SrMg2Zn2In2 [R-3m, #166], (11-20)-oriented surface, slab thickness = 11.5 Å
functional: HSE06
remark: doubtful: it includes the strain energy of another functional's geometry
surface energy: 0.76 J/m2

γ-SrRh2As2, (101)-oriented surface, slab thickness = 15.2 Å
functional: r2SCAN+SOC
remark: doubtful: it includes the strain energy of another functional's geometry
surface energy: 0.86 J/m2

Pd2AuZn [Fm-3m], (110) surface, 6.6 Å film
functional: WC
remark: doubtful: it includes the strain energy of another functional's geometry
surface energy: 1.56 J/m2

Ni2AgSn [Ama2, #40], (100)-oriented surface, slab thickness = 4.4 Å
functional: r²SCAN
surface energy: 0.98 J/m2

CaZn2Si2 [I4/mmm], (100) surface, 6.3 Å film
functional: LDA
remark: doubtful: it includes the strain energy of another functional's geometry
surface energy: 1.09 J/m2

MnRhPtAl [F-43m, #216], (110)-oriented surface, slab thickness = 6.4 Å
functional: PET-OMat-S (machine-learned potential)
surface energy: 1.56 J/m2

ZrPt7Ge2 [I4/mmm, #139], (100)-oriented surface, slab thickness = 4.0 Å
functional: r2SCAN+D3(BJ)
surface energy: 2.25 J/m2

molybdenum diarsenide [C2/m, #12], (010)-oriented surface, slab thickness = 8.2 Å
functional: GAM
remark: doubtful: it includes the strain energy of another functional's geometry
surface energy: 1.14 J/m2